Simulation summary

Calculations on the KSbSe2 (001) surface (P2/c) (18.8 Å slab) with rev-vdW-DF2 yield an electron affinity of 3.9 eV.

Calculations on the (10-10) facet of MgTe (magnesium telluride) (P6422) (6.5 Å slab) with HSE06@PBE yield an electron affinity of 3.1 eV.

Calculations on the ScIn2Cu3O6 (010) surface (C2/m) (4.9 Å slab) with r2SCAN+D3(BJ)-ATM yield an electron affinity of 3.6 eV.

Calculations on the Hg2SeTe (11-20) surface (P3m1) (6.9 Å slab) with WC yield an electron affinity of 4.2 eV.

With PBE+D3(BJ), we obtain for a freestanding sheet of BiTeCl (bismuth telluride chloride) (P63mc) (2 ML) (remark: doubtful) an electron affinity of 5.8 eV.

Calculations on the CaAl2Si2 (11-20) surface (P-3m1) (8.3 Å slab) with PBEsol+D3 yield an electron affinity of 3.6 eV.

Calculations on the Sc3GaN4 (100) surface (I4/mmm) (4.5 Å slab) with DFT (LDA) yield an electron affinity of 3.0 eV.

With DFT-HSE06, we obtain for a freestanding sheet of VMoO5 (vanadyl molybdate) (P4/n) (1-layer-thick film) (remark: doubtful: this k-mesh is coarse for a metal) an electron affinity of 5.2 eV.

Calculations on a freestanding sheet of SnSSe (C2/m) (3 ML) with HSE06@PBE yield an electron affinity of 5.1 eV.

With HSE06@PBE, we obtain for the (001) surface of NaH (Fm-3m) (16.8 Å film) an electron affinity of 0.8 eV.

Calculations on the (11-20) surface of Ga3PAs2 (P3m1) (5.9 Å film) with PBE0@PBE yield an electron affinity of 4.3 eV.

With DFT-PBE, we obtain for the (010) surface of Ge2Sb2Te5 (Cm) (12.2 Å film) an electron affinity of 4.1 eV.